Within HSE06, the oxygen vacancy near the interface between a HfO₂/SiO₂ stack and Si₀.₅Ge₀.₅(001) strained to the silicon lattice (0.3 Å into the Si0.5Ge0.5 from interface 1, the upper (001) face of Si0.5Ge0.5 against SiO2, total charge 0, reaction: Si-Si + HF → Si-F + H-Si) (remark: one path at one site in one model; an end point may not be fully relaxed; more than one step, with one saddle converged; not checked against measurements) is found to have an ETS relative to neutral site + HF(g) of 1.70 eV.